Task: estimate the rev-vdW-DF2 result for the band of the Mo-O stretch of O bonded to Ge and Mo (one mode per cell) at the reacting site after the step MoO2Cl* → MoO2* + Cl* (earlier: MoO2Cl2 dissociates at its bond to Cl) on clean Ge(100)-p(2×2) with buckled dimers (1.3 nm² cell) (remark: the product may have lower forms).
Answer: harmonic wavenumber 637 cm-1

Task: estimate the r2SCAN with HSE06 band edges result for a Cr interstitial in α-quartz SiO2 (remark: a lower state may be missing; less sure for a partly filled d or f shell; the host's gap may be too narrow; the guest may have taken a host atom's site).
Answer: transition level above valence band (0/-2) 7.01 eV and transition level below conduction band (0/-2) 0.78 eV

Task: estimate the RPBE//rev-vdW-DF2 result for Al(CH3)2Cl adsorbed on Al-terminated RuAl(100) with 3.1 Cp groups per nm² adsorbed beforehand (1.61 nm² cell) (remark: the same calculation in rev-vdW-DF2 missed its lab check on clean surfaces).
Answer: adsorption energy (negative if bound) -0.11 eV

Q: What does rev-vdW-DF2 give for Co(iPr-amd)2 adsorbed on Co/Si-terminated CoSi(100) precovered with 1.9 N(CH3)2 per nm² (1.56 nm² cell, iPr-amd: N,N'-diisopropylacetamidinate) (remark: close to its periodic image, so may depend on the cell's size)?
A: The shortest bond from adsorbate Co to surface Si is 2.24 Å, the shortest bond from adsorbate Co to surface Co is 2.53 Å, the shortest bond from adsorbate N to surface Si is 1.88 Å, the shortest bond from adsorbate N to surface Co is 2.03 Å, the longest C-C bond length within the adsorbate is 1.54 Å and the longest C-N bond length within the adsorbate is 1.51 Å.

Task: estimate the HSE06 on r2SCAN geometries result for an O atom (bonded to 1 Ga and 2 Zn; 2.85 Å from the defect) at an O vacancy holding one H (charge -1; as H on metal; the missing O was bonded to 4 Zn; nearest metals Zn at 1.8 Å, Zn at 1.8 Å, Zn at 2.0 Å, Zn at 2.2 Å and Ga at 3.1 Å) in amorphous GaZnO_x (Ga/Zn = 1/2) (remark: such values missed their lab check; a learned potential made the glass; it may ionize in a larger cell; metals trap two of the electrons, and in HSE06 such forms are almost never as stable as charge +1).
Answer: quadrupole coupling C_Q of ¹⁷O 5.16 MHz

Q: What does HSE give for substitutional Li on the Mg site in MgO (charge +1, spin 1, about Cs symmetry, nucleus: O with 6 Mg at 2.08 to 2.14 Å, 2.96 Å from the atom with the most spin, mean of 2 alike) (remark: HSE06, which gave the structure, may spread the hole too far)?
A: The principal ¹⁷O hyperfine value (smallest in size) is 2.01 MHz, the principal ¹⁷O hyperfine value (middle in size) is 2.04 MHz, the principal ¹⁷O hyperfine value (largest in size) is -6.95 MHz and the core-polarization part of the isotropic ¹⁷O hyperfine coupling is 2.44 MHz.

Q: What does LC-ωPBE-D3(BJ)/SMD//B3LYP-D4 give for aqueous-phase Zn–O bond scission by H3PO4 in the Zn(OH)(H2O)2–OZn(OH)(H2O)2 cluster model of In-, Ga-, Zn- or Sn-based oxides (IGZO, ITO, etc.) (3 further explicit waters, etchant at 1 mol/L, a path on which the metal first binds the new group) (remark: this method missed its lab check; the change with temperature is unreliable; the metal has fewer neighbors than in many solids, so may react far more easily than its film; the metal may hold too few waters; ωB97M-V's barriers on metals are below measured ones; forms with a further bridge, which can be much lower, were left out)?
A: The log10 of the Eyring rate per bond in s⁻¹ (80 °C, 1 mol/L of etchant) is 8.6 and the log10 of the Eyring rate per bond in s⁻¹ (160 °C, 1 mol/L of etchant) is 9.5.

Q: What does r2SCAN on r2SCAN+rVV10 geometries give for intact adsorbed SnF4 on pristine copper (111) substrate (coverage 1.14 per nm²) (remark: partly dissociated, with a bond stretched by over 18%)?
A: The work function with the adsorbate is 4.67 eV.

Q: What does PBE0-D3(BJ)/SMD//B3LYP-D4 give for hydrolysis of the Ge–O bond in the GeO2 cluster model Ge(OH)3-OGe(OH)3 by H2O in aqueous solution (2 further explicit waters, in pure water, associative path) (remark: this method missed its lab check; the change with temperature is unreliable)?
A: The log10 of the Eyring rate per bond in s⁻¹ (80 °C, in pure water) is 3.0 and the log10 of the Eyring rate per bond in s⁻¹ (160 °C, in pure water) is 2.8.

Q: What does ωB97X-D3(BJ) give for the complex formed between Nb(CH3)3Cl2 and OH prior to the gas-phase abstraction yielding Nb(CH2)(CH3)2Cl2 and H2O (doublet)?
A: The C-H distance (bond that the reaction breaks) is 1.10 Å, the C-H Mayer bond order (bond that the reaction breaks) is 0.92, the O-H distance (bond that the reaction forms) is 2.51 Å and the O-H Mayer bond order (bond that the reaction forms) is 0.00.

Q: What does harmonic transition-state theory on RPBE//rev-vdW-DF2 give for Si2Cl6* → SiCl2SiCl3* + Cl* on the Si-terminated CoSi2(111) surface with 3.6 CO/nm² preadsorbed (1.12 nm² cell) (remark: may be too fast, as any rise to the separated fragments isn't counted)?
A: The log10 of the reaction probability per collision from the gas (300 °C, if the layer doesn't block it) is -22.8.

Task: estimate the HSE result for the complex formed by a C-on-Si antisite and a C-on-Si antisite in 3C-SiC (in its lowest form at each charge) (remark: not checked against measurements).
Answer: lowest principal value of the elastic dipole (positive if it expands the crystal) (charge +2, Fermi level at the valence band top) -31.4 eV, middle principal value of the elastic dipole (positive if it expands the crystal) (charge +2, Fermi level at the valence band top) -26.9 eV and highest principal value of the elastic dipole (positive if it expands the crystal) (charge +2, Fermi level at the valence band top) -7.3 eV

Task: estimate the r2SCAN with half a core hole result for an O atom (neighbours Ga at 1.85 Å (which has 4 O), Ga at 1.91 Å (4 O), Zn at 2.11 Å (4 O); 1.55 Å from the defect) at an O vacancy (charge +2; the missing O was bonded to 2 Ga and 2 Zn; nearest metals Ga at 1.8 Å, Ga at 2.0 Å, Zn at 2.1 Å, Zn at 2.6 Å and Zn at 3.4 Å) in amorphous Ga-Zn oxide (Ga:Zn = 1:1) (1 eV broadening, energy scale calibrated to ZnO's measured peak) (remark: such values missed their lab check; a learned potential made the glass).
Answer: onset of the O K-edge absorption (where the cross-section reaches 0.25 Mb) 532.43 eV, centroid of the O K-edge absorption (over 528 to 548 eV) 538.72 eV, peak energy of the O K-edge absorption (1st of 3 peaks) 534.4 eV, peak energy of the O K-edge absorption (2nd of 3 peaks) 541.7 eV and peak energy of the O K-edge absorption (3rd of 3 peaks) 545.8 eV

Q: What does HISS give for an O vacancy with added F near the interface of monoclinic HfO2(001) on amorphous SiO2 (5.9 Å into the monoclinic HfO2 from interface 1) (remark: one site in one model; not checked against measurements)?
A: The binding energy (positive if bound) relative to a free F atom (charge +1 before and after) is 7.22 eV, the binding energy (positive if bound) relative to a free F atom (charge 0 before and after) is 5.70 eV, the binding energy (positive if bound) relative to a free F atom (charge -1 before and after) is 5.53 eV, the binding energy (positive if bound) relative to a free F atom (Fermi level at the VBM of monoclinic HfO2) is 3.08 eV, the binding energy (positive if bound) relative to a free F atom (Fermi level at mid-gap of monoclinic HfO2) is 6.34 eV and the binding energy (positive if bound) relative to a free F atom (Fermi level at the CBM of monoclinic HfO2) is 5.40 eV.

Task: estimate the ωB97X-D3(BJ) result for the gas-phase ligand-exchange reaction TaBr5 + GeH4 → TaHBr4 + GeH3Br.
Answer: activation entropy at 298 K and 1 bar (from separated reactants, singlet path) -141.0 J/(mol K) and zero-point contribution to the activation enthalpy (from separated reactants, singlet path) 5.8 kJ/mol

Task: estimate the r2SCAN + T-matrix result for substitutional Cl on the As site in GaAs (charge +2) (remark: not checked against measurements; the defect's scattering is probably a little low; a charged defect's resonance can depend on the cell's size; rough, as a distortion around the defect is nearly unstable).
Answer: lowest resonant phonon-scattering frequency (sharp or broad, from the scattering phase shifts) 1.6 THz